ordered Mg0.5Zn0.5O (space group Cm, monoclinic), Cm order with 44% unlike pairs
functional: SevenNet-0 (machine-learned potential)
energy relative to the Cm ordering with 56% unlike pairs: -0.755 meV/atom